The recoil ejection of O from the surface of initially bare cubic TaN(100), then modified (added O: 1.3 per nm²) (T = 0 K, cell area A = 0.77 nm², outward recoil ⊥ surface, outermost O bound to 1 surface Ta) was studied in r2SCAN meta-GGA, where its r(O–Ta) of the bond to the substrate prior to the kick equals 1.73 Å, its atoms-in-molecules (AIM) charge on the kicked O before the impulse equals -0.95 e and its avg. Bader charge (bonded Ta neighbors, pre-kick) equals 2.46 e.